Computed values

1. anatase TiO2 with 4 F for O and 1 Ti vacancy in 16 formula units, lowest arrangement found, stress-free, space group C2, the ideal anatase cell's axes a ≤ b: PBEsol on r²SCAN+rVV10 geometries (remark: not checked against measurements) mean Born effective charge of F along a -1.80 e, mean Born effective charge of F along b -1.80 e, mean Born effective charge of F along c -1.29 e
2. (Sc, F) co-substituted perovskite SrTiO₃ (1 Sc on Ti sites and 1 F on O sites per 4 formula units), minimum-energy configuration among those sampled, fully optimized, P1 symmetry, a ≤ b ≤ c in pseudocubic notation: PBEsol on r²SCAN+rVV10 geometries (remark: not checked against measurements) mean Born effective charge of F along a -1.20 e, mean Born effective charge of F along b -2.28 e, mean Born effective charge of F along c -1.45 e
3. (N, F) co-doped SrTiO₃ perovskite (1 N and 1 F on O sites per 8 f.u.), minimum-energy configuration among those sampled, fully optimized, P1 symmetry, a ≤ b ≤ c in pseudocubic notation: PBEsol on r²SCAN+rVV10 geometries (remark: not checked against measurements; its symmetry isn't settled) mean Born effective charge of F along a -1.37 e, mean Born effective charge of F along b -1.38 e, mean Born effective charge of F along c -2.78 e
4. anatase TiO₂:N,F (1 N and 1 F at O sites, 16-formula-unit cell), Pmm2 symmetry, lowest in energy of the configurations tested, relaxed at zero stress, axes as in ideal anatase (a ≤ b): PBEsol on r²SCAN+rVV10 geometries (remark: not checked against measurements) mean Born effective charge of F along a -0.80 e, mean Born effective charge of F along b -3.31 e, mean Born effective charge of F along c -1.45 e, mean Born effective charge of N along a -0.97 e, mean Born effective charge of N along b -5.78 e, mean Born effective charge of N along c -3.54 e
5. (N, F) co-doped SrTiO₃ perovskite (1 N and 1 F on O sites per 4 f.u.), most stable configuration found, stress-free, Pm symmetry, pseudocubic setting (a ≤ b ≤ c): PBEsol on r²SCAN+rVV10 geometries (remark: not checked against measurements; functionals give different space groups) mean Born effective charge of F along a -1.30 e, mean Born effective charge of F along b -1.43 e, mean Born effective charge of F along c -2.48 e
6. (N, F) co-doped CaTiO₃ perovskite (1 N and 1 F on O sites per 8 f.u.), minimum-energy configuration among those sampled, fully optimized, P1 symmetry, a ≤ b ≤ c in pseudocubic notation: PBEsol on r²SCAN+rVV10 geometries (remark: not checked against measurements) mean Born effective charge of F along a -1.34 e, mean Born effective charge of F along b -1.36 e, mean Born effective charge of F along c -2.64 e